{"compound": "Hf8AlPb3", "space_group": "#89", "method": "r²SCAN", "density [g/cm³]": 12.80, "mean distance to the nearest neighbour [Å]": 2.854, "lattice constant a [Å]": 6.908, "lattice constant c [Å]": 5.647, "mean distance from Pb to its 10 nearest neighbours [Å]": 2.989, "mean distance from Al to its 10 nearest neighbours [Å]": 2.860}